Calculated properties

Formula & Case & Method & Remark & Result \\
\hline
In_P near the Al2O3/In-terminated InP(001) interface & 4.7 Å into the InP from interface 2, the lower cation-terminated (001) face of InP against Al2O3, at a site bonded to 4 In & r2SCAN meta-GGA & one site in one model; one charge is only metastable; the same calculation in HSE06 missed its lab check & ε(-1/-2) − E_VBM, InP 1.18 eV \\
V_P near the interface of a HfO2 layer on the In-terminated InP(001) surface & 2.0 Å into the InP from interface 2, the lower cation-terminated (001) face of InP against HfO2, at a site bonded to 4 In & HSE06 hybrid DFT & one site in one model; this method missed its lab check & ε(+3/+1) − E_VBM, InP 0.44 eV; trap depth below the InP conduction band edge, +3/+1 transition 0.88 eV; (+3/+1) charge transition level above the VBM of amorphous HfO2 1.98 eV; E_CBM(a-HfO2) − ε(+3/+1) 3.58 eV \\